Simulation summary

* interstitial H near the interface of HfO2 on In-terminated InP(001), 1.5 Å into the InP from interface 2, the lower cation-terminated (001) face of InP against HfO2, bonded to 1 P at charge +1, bonded to 1 P at charge -1: TASK (remark: one site in one model; shallow levels aren't counted) stable defect charge at EF − EV = 0, with EV that of InP 1 e, stable defect charge state at EF = EC of InP -1 e
* DB_In (back bonds to 2 P + 1 O) near the Al2O3/InP interface on the In-terminated (001) face of InP, 0.4 Å into the InP from interface 1, the upper cation-terminated (001) face of InP against Al2O3: HISS (remark: one site in one model; shallow levels aren't counted; includes a wider rearrangement of the stack) stable defect charge at EF − EV = 0, with EV that of InP 1 e, stable defect charge state at EF = EC of InP 0.00 e